We ran HSE on the Pt-Al compound Pt₂Al (space group Pmma, no. 51) (r2SCAN-relaxed structure, b < c < a) and found that its ballistic-limit conductance per cross-sectional area, current crossing the (111) plane is 0.143 ×10¹⁵ S/m².
We ran r²SCAN on orthorhombic antipolar Hf₀.₅Zr₀.₅O₂ (space group No. 61, Pbca) containing cobalt on 6.25% of its cation sites and charge-balancing oxygen vacancies on 3.12% of its O sites (fully relaxed, single Hf₁₅Zr₁₅Co₂O₆₂ SQS) (remark: not checked against measurements) and found that its energy relative to the polar orthorhombic Pca2_1 phase is -10.8 meV per formula unit.
We ran r²SCAN+rVV10 on a C atom (bonded to 2 H and O, and to Ru of the surface) of intact adsorbed HCHO on Ru(0001), with a quarter layer of O in hcp hollows (2×2) (coverage 0.99 per nm²) and found that its bond distance R(C–H) is 1.09 Å, its bond distance R(C–O) is 1.41 Å, its length of the C-Ru bond to the substrate is 2.13 Å and its height above the topmost non-hydrogen atom of the adsorbate-free surface is 0.8 Å.
When the reaction HI* → H* + I* on Al/Ni-terminated NiAl(110) precovered with 4.3 I per nm² (0.94 nm² cell) is calculated with harmonic transition-state theory on rev-vdW-DF2 (remark: this method missed its lab check on clean surfaces' barriers; any barrier to entering the layer is left out), the log10 of the reactive sticking probability at 300 °C, assuming no blocking by the layer is -0.2.
When an In atom (bonded to 6 O; 3.92 Å from the defect) at an O vacancy holding one H (charge +1; as H on metal; the missing O was bonded to 1 In, 1 Ga and 1 Zn; nearest metals Ga at 1.7 Å, Zn at 2.1 Å, In at 2.3 Å, Zn at 2.8 Å and Zn at 3.0 Å) in InGaZnO₄ (amorphous) is calculated with LAK on r²SCAN geometries (remark: such values missed their lab check, which had only other elements; a learned potential made the glass), the ¹¹⁵In nuclear quadrupole coupling constant (C_Q) is -194 MHz.
When the V_{O}–Ga_{Ge} complex in rutile germanium oxide (charge +1, atom: Ge with 5 O at 1.77 to 1.88 Å, 2.1 Å from the defect) is calculated with HSE06 ΔSCF on r²SCAN geometries (remark: such values missed their lab check), the ΔEB(Ge 2p) relative to the perfect crystal is 0.70 eV.
We ran HSE06 on r²SCAN geometries on an In atom (neighbours O at 2.04, 2.12, 2.17, 2.21 and 2.25 Å; nearest metal In at 3.13 Å; 3.01 Å from the defect) at an O vacancy holding one H (charge 0; as H on metal; the missing O was bonded to 3 In and 1 Ga; nearest metals In at 2.2 Å, Ga at 2.5 Å, In at 2.7 Å, In at 2.9 Å and Zn at 3.4 Å) in amorphous phase of In-Ga-Zn-O with 5:1:6 cation stoichiometry (remark: a learned potential made the glass; it may ionize in a larger cell; this form is never the stable one in HSE06) and found that its l = 0 component of the spin population in the atom's PAW augmentation sphere is 0.003 electrons, its p-electron spin moment of the atom within its PAW sphere is 0.002 electrons and its nd↑ − nd↓ in the atom's PAW sphere is 0.001 electrons.
We ran r²SCAN+rVV10//rev-vdW-DF2 on dissociation of adsorbed Ti(CH₃)₂ into Ti(CH₂)(CH₃)* and H* on Al-terminated Al₃Ti(110) (remark: this method puts whole depositions too far uphill; may include the slab's own magnetism) and found that its energy of reaction with all species adsorbed separately is 0.19 eV.
When gaseous CrOCl3 (name: trichlorooxochromium) is calculated with CCSD(T)//ωB97X-D3(BJ) (remark: not checked against measurements; a large triples correction), the ionization energy without geometry relaxation is 9.83 eV, the adiabatic ionisation energy is 9.70 eV, the vertical EA is 3.71 eV and the adiabatic electron affinity Eea is 4.20 eV.
When an isolated pair of neutral Sn and Pb atoms (lowest electronic state found, relative to the separate atoms) is calculated with scalar-relativistic MP2 (remark: not checked against measurements; lacks spin-orbit coupling, which matters here), the pair interaction energy at an interatomic distance of 2 Å is 2.427 eV, the pair interaction energy at an interatomic distance of 2.2 Å is -0.362 eV and the pair interaction energy at an interatomic distance of 2.4 Å is -1.632 eV.
When electron-impact cracking of WSF₃ gas to WSF₂⁺ + F + 2e⁻ is calculated with CCSD(T)//ωB97X-D3(BJ) (remark: not checked against measurements; some of this molecule's thresholds have a large triples correction), the thermodynamic threshold energy at 0 K is 13.55 eV.
We ran HISS on a-Al₂O₃/a-In₃GaZn₂O₈ interface with a nearby oxygen vacancy (at a depth of 1.4 Å in amorphous In₃GaZn₂O₈ from interface 2, with 1 Ga, 2 In and 1 Zn nearest neighbors) (remark: one site in one model; a metastable level in HSE06; the glass itself may hold the carrier; not converged with the cell's size; a lower structure may be missing; the same calculation in HSE06 missed its lab check) and found that its Fermi level above the amorphous In₃GaZn₂O₈ VBM at which charge states +2 and +1 have equal formation energy is 3.19 eV.
We ran r²SCAN on r²SCAN+rVV10 geometries on a free-standing (101) slab of tetragonal (P42/nmc) HfO₂ with 6 cation layers (indexed on a 3.6 × 3.6 × 5.2 Å cell, bare, doped with 1 La for Hf and 1 interstitial H per 45 Å² cell, dopants in the middle layers) (remark: not checked against measurements; the doped film is only metastable) and found that its E_sol (from H₂O and hexagonal La₂O₃, releasing m-HfO₂) is 0.623 eV per La and its magnitude of the change in the vacuum-level step ΔE_vac due to doping is 0.21 eV.
We ran r²SCAN+rVV10 on antipolar orthorhombic (Pbca) ZrO2 with Ce on 6.25% of the cation sites, with the dopants filling adjacent cation planes in turn, normal to the polar phase's c axis (Zr₃₀Ce₂O₆₄ periodic cell, no epitaxial constraint, relaxed lattice) and found that its volume/cation is 34.12 Å³.
When the reaction Si-H* + MoOCl4 → Si-MoOCl3* + HCl on 4H-SiC(0001) with 1 ML of H (one atop each surface Si) (cell footprint 0.98 nm²) is calculated with HSE06-D3(BJ)//r²SCAN+rVV10 (remark: r2SCAN+rVV10 missed its lab check on barriers; a lower path may exist; a spin crossing wasn't calculated; an electron probably moves on adsorption; on the hexagonally stacked one of this polytype's two terraces), the activation energy from the adsorbed state is 2.60 eV.
We ran rev-vdW-DF2//r²SCAN+rVV10 on the ligand transfer O* + NbCl5 → O-NbCl4* + Cl*, which hands Cl to a top Si atom (originally bonded to 4 O) on amorphous SiO₂ with 1.4 free OH groups per square nanometre (simulation cell with a 1.45 nm² cross-section parallel to the surface) (remark: not checked against measurements; a higher saddle may lie on the way; a lower path may exist; one patch of a glass that a learned potential made; the site is in a strained three-membered ring; the surface is metastable, as it has a lower form) and found that its activation barrier relative to the adsorbed state is 0.88 eV, its transition-state energy relative to the separated reactants is 0.09 eV, its reverse activation energy is 1.48 eV and its largest cumulative energy rise between any state and a later one on the reaction pathway is 0.88 eV.
We ran r²SCAN+rVV10 on perovskite-phase CaTiO₃ ((001)-oriented film under +1% biaxial strain, space group P1, pseudocubic setting with a ≤ b) (remark: this method missed its lab check; functionals disagree on how polar it is; the cell is polar, so this may be a frozen ferroelectric's response; r2SCAN+rVV10 missed a lab check of how strain shifts anatase's soft mode) and found that its soft-mode frequency ωs in the a direction is 72 cm-1, its soft-mode frequency along the b axis is 72 cm-1, its soft-mode frequency along the c axis is 119 cm-1, its soft-mode share of the a-axis lattice permittivity is 0.56, its relative weight of the soft mode in the phonon part of the permittivity (E ∥ b) is 0.73 and its fraction of the c-axis ionic permittivity due to the soft mode is 0.50.
We ran r²SCAN+rVV10 on the band of the scissor of SiH2 bonded to Cl and Si (one mode per cell) at the reacting site after the step SiH3Cl(g) → SiH2Cl* + H* (at the two atoms of one dimer (bare Si and bare Si)) on adsorbate-free Si(001)-(2x1) (cell covering 2.4 square nanometres) (remark: not checked against measurements; this method's intensities are noisy on Si and Ge, and weak ones by twofold or more; the product may have lower forms) and found that its infrared band strength per cell for out-of-plane polarisation is 26 km/mol.
We ran r²SCAN-D4//ωB97X-D3(BJ) on the gas-phase dissociative electron attachment e⁻ + TiCl2(OMe)2 → TiCl(OMe)2⁻ + Cl (remark: not checked against measurements; a ground state's spin is unsure) and found that its thermodynamic threshold energy at 0 K is 3.98 eV.
We ran transition-state theory on r²SCAN+rVV10 on MoF6 adsorbed on W(110), with half a layer of O in threefold hollows (2×1) (1.13 nm² cell, gas at 10 Pa) (remark: not checked against measurements; includes a rearrangement of the surface) and found that its log10 of the fractional coverage of physisorbed or chemisorbed intact molecules in equilibrium with the gas at 250 °C, not counting reactions is 0.0.
We ran ωB97M-V//ωB97X-D3(BJ) on gaseous V(OMe) (name: methoxovanadium) (remark: the triplet is spin-contaminated, so the true gap may differ much) and found that its spin-state splitting E_triplet − E_quintet (no ZPE) is 0.31 eV.
When Ga on Hf's site in HfZrO4 (space group Pc) (net spin 2 μB at charge +1 and 1 μB at charge 0, in a metastable form at charge 0) is calculated with r²SCAN (remark: the same atoms are lower as another defect; one charge would lose its carrier to a band; from an extrapolated curve; such values missed their lab check), the structural relaxation energy of the q = +1 state from the atomic positions of the q = 0 state is 0.71 eV and the Huang–Rhys factor S for relaxation in charge state +1 from the geometry of charge state 0 is 26.
We ran ωB97X-D3(BJ) on gaseous HfH2⁺ (doublet, cation of: hafnium dihydride) and found that its harm. freq. (mode 1/3, ascending) is 582 cm-1, its harm. freq. (mode 2/3, ascending) is 1893 cm-1 and its harm. freq. (mode 3/3, ascending) is 1907 cm-1.
When the Hᵢ–V_{Ga} complex in hexagonal gallium(III) nitride (charge -1, spin 1/2, about C1 symmetry, nucleus: Ga with 4 N at 1.93 to 1.96 Å, 1.93 Å from the atom with the most spin) is calculated with DD-PBE0 on HSE06 geometries, the nuclear quadrupole coupling constant (NQCC) of gallium-69 is 13.5 MHz and the site spin magnetisation (Voronoi-cell integration) is -0.005 electrons.
When the reaction CuCl* → Cu* + Cl* on Al-terminated θ-CuAl2(001) precovered with 6.8 CH3 per nm² (1.46 nm² of surface per periodic cell) is calculated with optB88-vdW//rev-vdW-DF2 (remark: this method puts whole depositions too far uphill; the surface itself rearranges; the layer rearranges into a higher form than its reference, and a lower one may exist; an adsorbed state may be short-lived; an adsorbed atom has sunk below the surface), the energy of reaction with all species adsorbed separately is -0.47 eV.
When an O atom (bonded to 1 Ti at 1.77 Å and 1 Zr at 1.99 Å with an angle of 143°; 3.9 Å from the defect's centre; 1.8 Å into the monoclinic ZrO2(010) from the electrode's outer plane) at Al on Zr's site (3.4 Å into the monoclinic ZrO2(010) from the electrode's outer plane) in a stack of m-ZrO₂(010) with TiN(001) top and bottom electrodes and 5.5 additional O atoms per nm² is calculated with PBEsol ΔSCF on r²SCAN geometries (remark: atoms' shifts narrowly missed their lab check; one small model of the interface; includes a wider rearrangement of the stack; atoms move off their sites; the oxide's binding energies are probably too high), the O 1s XPS peak position in binding energy (EF = 0, calibrated to one measured peak) is 529.72 eV.
When (3-aminopropyl)triethoxysilane adsorbed on amorphous Al₂O₃ with 7.2 OH/nm² (cell footprint 1.11 nm²) is calculated with transition-state theory on ωB97M-V//r²SCAN+rVV10 (remark: not checked against measurements; crowded by its periodic images; one patch of a glass that a learned potential made; the slab has a lower form), the Arrhenius activation energy Ea,des for desorption of the intact molecule, T = 250 °C is 2.26 eV, the common logarithm of k_des in s⁻¹ for the molecularly adsorbed species leaving intact at 150 °C is -5.6, the common logarithm of k_des in s⁻¹ for the molecularly adsorbed species leaving intact at 250 °C is -0.5, the common logarithm of k_des in s⁻¹ for the molecularly adsorbed species leaving intact at 350 °C is 3.0 and the common logarithm of k_des in s⁻¹ for the molecularly adsorbed species leaving intact at 450 °C is 5.5.
We ran ωB97M-V/SMD//B3LYP-D4 on the aqueous-phase Ge–Ge cleavage reaction of GeH(OH)₂-GeH₃ (a cluster model for Ge) with HF (1 M etchant, 3 more waters treated explicitly, associative channel) (remark: this method missed its lab check; ωB97M-V's barriers for Ge and SiGe are far above those from measured etch rates) and found that its gas-phase electronic energy component of the Gibbs free energy of activation at 25 °C is 79.3 kJ mol⁻¹, its continuum solvation correction ΔΔG_solv to the free-energy barrier at 25 °C is 3.6 kJ mol⁻¹, its ZPE correction to the activation free energy at 25 °C is 5.9 kJ mol⁻¹, its thermal enthalpy term ΔH‡_therm of the Gibbs energy of activation at 25 °C is -2.2 kJ mol⁻¹ and its −TΔS contribution to ΔG‡ at 25 °C is 54.9 kJ mol⁻¹.
When the P_{O} defect in periclase (magnesia) (charge +2, spin 1/2, about C2 symmetry, nucleus: O with 6 Mg at 2.07 to 2.14 Å, 3.24 Å from the atom with the most spin, mean of 2 alike) is calculated with PBEsol on HSE06 geometries (remark: this charge is never the stable one), the ¹⁷O Fermi contact term is -3.32 MHz, the axial component of the ¹⁷O hyperfine tensor, (A∥ − A_iso)/2 is -2.84 MHz, the oxygen-17 quadrupole coupling constant (QCC) is 0.52 MHz and the site spin magnetisation (Voronoi-cell integration) is 0.017 electrons.
When Al on Zn's site with added H near the interface of amorphous HfO2 on amorphous InGaZn4O7 (0.1 Å into the amorphous InGaZn4O7 from interface 1) is calculated with HISS (remark: one site in one model; shallow levels aren't counted), the lowest-formation-energy charge state across the whole amorphous InGaZn₄O₇ band gap is 2 e.
We ran r²SCAN on an O atom (bonded to 1 In, 1 Ga and 1 Zn; 3.13 Å from the defect) at interstitial H (charge -1; as a hydroxyl; nearest metals Zn at 2.5 Å, Ga at 2.8 Å, In at 2.8 Å, In at 3.0 Å and In at 3.0 Å) in amorphous phase of In-Ga-Zn-O with 2:1:1 cation stoichiometry (remark: not checked against measurements; a learned potential made the glass; it may ionize in a larger cell; metals trap two of the electrons, and in HSE06 such forms are almost never as stable as charge +1; without the cell's charged background, about 0.2 eV higher per unit of positive charge; with the core hole its sign may differ) and found that its O 1s XPS binding energy shift (initial-state approximation) referenced to the mean of all O sites in the defect-free film is -0.27 eV and its initial-state ΔBE(O 1s) vs. the same atom without the defect is 0.00 eV.
When the reaction Si-H + HBr → Si-Br + H2 of one molecule with one Si-H bond in hydrogenated amorphous silicon nitride (SiN:H) with 20% H (modelled as Si44N62H26) (mean over 3 typical bonds) is calculated with r²SCAN on r²SCAN+rVV10 geometries (remark: barely checked against measurements; the glass is a bond-switching model; probably about 0.2 eV too low, to judge by coupled cluster on molecules; many such bonds gave no path), the transition state energy ETS (referenced to the free gas and pristine glass) is 2.06 eV and the energy barrier relative to the most stable pre-reaction complex at the bond is 0.78 eV.